Calculated properties

A Ga atom (bonded to 4 O; 3.50 Å from the defect) at interstitial H (charge -1; as a hydroxyl; nearest metals Ga at 2.3 Å, Ga at 2.4 Å, Ga at 2.4 Å, Ga at 2.9 Å and Ga at 3.0 Å) in amorphous GaZnO_x (Ga/Zn = 5/1) was studied in r²SCAN (remark: such values missed their lab check; a learned potential made the glass; metals trap two of the electrons, and in HSE06 such forms are almost never as stable as charge +1), where its ⁷¹Ga quadrupolar coupling constant C_Q equals 34.0 MHz and its η_Q equals 0.13.

Within LAK on r2SCAN geometries, a Ga atom (bonded to 5 O at 1.85 to 2.02 Å) in a-In–Ga–Zn–O with cation ratio In:Ga:Zn = 2:3:1 (pristine structure from quench run 2) (remark: such values missed their lab check; a learned potential made the glass; the sign means little, as η is near 1) is found to have a ⁷¹Ga quadrupolar coupling constant C_Q of -17.6 MHz.

Within HSE06 on r2SCAN geometries, a Ga atom (bonded to 4 O; 3.55 Å from the defect) at interstitial H (charge -1; as H on metal; nearest metals Ga at 1.5 Å, Ga at 3.6 Å, Ga at 3.6 Å and Zn at 3.9 Å) in low-density a-InGaZnO4 (ρ = 4.75 g/cm³) (remark: such values missed their lab check; a learned potential made the glass; usually not the lowest form at this charge) is found to have a ⁷¹Ga quadrupolar coupling constant C_Q of 22.1 MHz.

A Ga atom (bonded to 4 O; 3.59 Å from the defect) at an O vacancy (charge 0; the missing O was bonded to 2 In and 2 Zn; nearest metals In at 1.7 Å, Zn at 2.1 Å, In at 2.2 Å, Zn at 2.6 Å and Ga at 3.2 Å) in a-In–Ga–Zn–O with cation ratio In:Ga:Zn = 3:1:1 was studied in LAK on r2SCAN geometries (remark: such values missed their lab check; a learned potential made the glass), where its ⁷¹Ga quadrupolar coupling constant C_Q equals 12.2 MHz.

A Ga atom (bonded to 4 O; 3.70 Å from the defect) at an O vacancy (charge +2; the missing O was bonded to 3 In and 1 Ga; nearest metals In at 2.1 Å, In at 2.5 Å, In at 2.5 Å, Ga at 2.8 Å and Ga at 3.7 Å) in a-In–Ga–Zn–O with cation ratio In:Ga:Zn = 3:2:1 was studied in HSE06 on r2SCAN geometries (remark: such values missed their lab check; a learned potential made the glass), where its ⁷¹Ga quadrupolar coupling constant C_Q equals -20.3 MHz.

Within HSE06 on r2SCAN geometries, a Ga atom (bonded to 4 O; to 6 O without the defect; 2.14 Å from the defect) at an O vacancy holding one H (charge +1; as H on metal; the missing O was bonded to 2 In, 1 Ga and 1 Zn; nearest metals In at 2.1 Å, Ga at 2.1 Å, In at 2.2 Å, Zn at 2.4 Å and Zn at 3.4 Å) in amorphous In-Ga-Zn oxide (In:Ga:Zn = 4:1:1) (remark: such values missed their lab check; a learned potential made the glass) is found to have a ⁷¹Ga quadrupolar coupling constant C_Q of -26.5 MHz.

A Ga atom (bonded to 4 O; 3.97 Å from the defect) at an O vacancy (charge 0; the missing O was bonded to 3 In and 1 Ga; nearest metals Ga at 1.6 Å, In at 1.9 Å, In at 2.4 Å, In at 2.5 Å and In at 3.7 Å) in amorphous In-Ga oxide (In:Ga = 3:1) was studied in LAK on r2SCAN geometries (remark: such values missed their lab check; a learned potential made the glass), where its ⁷¹Ga quadrupolar coupling constant C_Q equals 29.2 MHz.

Within HSE06 on r2SCAN geometries, a Ga atom (neighbours O at 1.81, 1.85, 1.89 and 1.92 Å; nearest metal Ga at 3.08 Å; 2.67 Å from the defect) at interstitial H (charge +1; as a hydroxyl; nearest metals Ga at 2.5 Å, Ga at 2.6 Å, In at 2.7 Å, Ga at 2.7 Å and In at 2.9 Å) in amorphous InGaO_x (In/Ga = 1/2) (remark: such values missed their lab check; a learned potential made the glass; includes a lasting rearrangement of the glass) is found to have a ⁷¹Ga quadrupolar coupling constant C_Q of 15.3 MHz and a η_Q of 0.52.

A Ga atom (bonded to 4 O; 3.70 Å from the defect) at an O vacancy (charge 0; the missing O was bonded to 3 In and 1 Ga; nearest metals Ga at 1.8 Å, In at 1.8 Å, In at 2.2 Å, In at 2.5 Å and Ga at 3.3 Å) in amorphous InGaO_x (In/Ga = 1/1) was studied in r²SCAN (remark: such values missed their lab check; a learned potential made the glass), where its ⁷¹Ga quadrupolar coupling constant C_Q equals 19.1 MHz and its η_Q equals 0.25.

A Ga atom (bonded to 5 O at 1.87 to 2.09 Å) in a-In–Ga–Zn–O with cation ratio In:Ga:Zn = 1:4:1 (pristine structure from quench run 2) was studied in r2SCAN with semicore states (remark: such values missed their lab check; a learned potential made the glass), where its ⁷¹Ga quadrupolar coupling constant C_Q equals 18.3 MHz.

A Ga atom (bonded to 5 O; to 4 O without the defect; 3.45 Å from the defect) at interstitial H (charge -1; as a hydroxyl; nearest metals Ga at 2.5 Å, In at 2.7 Å, Ga at 3.2 Å, In at 3.2 Å and Ga at 3.5 Å) in a-In–Ga–Zn–O with cation ratio In:Ga:Zn = 2:2:1 was studied in LAK on r2SCAN geometries (remark: such values missed their lab check; a learned potential made the glass; it may ionize in a larger cell; metals trap two of the electrons, and in HSE06 such forms are almost never as stable as charge +1; includes a lasting rearrangement of the glass), where its ⁷¹Ga quadrupolar coupling constant C_Q equals -26.0 MHz.

Within HSE06 on r2SCAN geometries, a Ga atom (bonded to 5 O; 2.91 Å from the defect) (the lower in coupling of 2 such) at an O vacancy holding two H (charge 0; as two H on metals; the missing O was bonded to 3 Ga; nearest metals Ga at 1.6 Å, Ga at 1.8 Å, Ga at 2.7 Å, Ga at 2.8 Å and Ga at 3.4 Å) in Ga2O3 (amorphous) (remark: such values missed their lab check; a learned potential made the glass) is found to have a ⁷¹Ga quadrupolar coupling constant C_Q of -13.1 MHz.

Within r²SCAN, a Ga atom (with a share of the trapped electrons; neighbours O at 1.80, 1.88 and 1.91 Å; nearest metal In at 2.87 Å; 1.67 Å from the defect) at an O vacancy (charge 0; the missing O was bonded to 2 In, 1 Ga and 1 Zn; nearest metals Ga at 1.7 Å, In at 2.1 Å, In at 2.4 Å, Zn at 2.7 Å and Zn at 2.9 Å) in a-In–Ga–Zn–O with cation ratio In:Ga:Zn = 2:1:3 (remark: such values missed their lab check; a learned potential made the glass; it may ionize in a larger cell) is found to have a ⁷¹Ga quadrupolar coupling constant C_Q of -13.8 MHz and a η_Q of 0.29.

A Ga atom (bonded to 4 O; 3.96 Å from the defect) at an O vacancy (charge 0; the missing O was bonded to 2 Ga and 1 Zn; nearest metals Ga at 1.5 Å, Ga at 1.8 Å, Zn at 2.7 Å, Ga at 3.4 Å and Zn at 3.5 Å) in a-In–Ga–Zn–O with cation ratio In:Ga:Zn = 1:3:2 was studied in HSE06 on r2SCAN geometries (remark: such values missed their lab check; a learned potential made the glass), where its ⁷¹Ga quadrupolar coupling constant C_Q equals -25.1 MHz.

Within LAK on r2SCAN geometries, a Ga atom (neighbours O at 1.85, 1.93, 2.02 and 2.03 Å; H at 1.61 Å; nearest metal Ga at 2.72 Å; 1.61 Å from the defect) at an O vacancy holding one H (charge +1; as H on metal; the missing O was bonded to 3 Ga; nearest metals Ga at 1.9 Å, Ga at 2.4 Å, Ga at 2.6 Å, Ga at 3.0 Å and Zn at 3.3 Å) in amorphous Ga-Zn oxide (Ga:Zn = 2:1) (remark: such values missed their lab check; a learned potential made the glass; includes a lasting rearrangement of the glass; the sign means little, as η is near 1) is found to have a ⁷¹Ga quadrupolar coupling constant C_Q of 14.1 MHz and a η_Q of 0.96.

A Ga atom (bonded to 4 O; 2.59 Å from the defect) at interstitial H (charge -1; as a hydroxyl; nearest metals Zn at 2.5 Å, In at 2.6 Å, Ga at 2.6 Å, Zn at 2.6 Å and Zn at 2.7 Å) in a-In–Ga–Zn–O with cation ratio In:Ga:Zn = 2:1:2 was studied in LAK on r2SCAN geometries (remark: such values missed their lab check; a learned potential made the glass; it may ionize in a larger cell; metals trap two of the electrons, and in HSE06 such forms are almost never as stable as charge +1; the sign means little, as η is near 1), where its ⁷¹Ga quadrupolar coupling constant C_Q equals -14.6 MHz.